| Crystal | Symmetry | Functional | Enthalpy of mixing ΔH_mix from the Cm end members Ga₂PAs and Ga₂PSb [meV/atom] |
|---|---|---|---|
| Ga₆P₃SbAs₂ | Cm | DFT-LDA | 12.52 |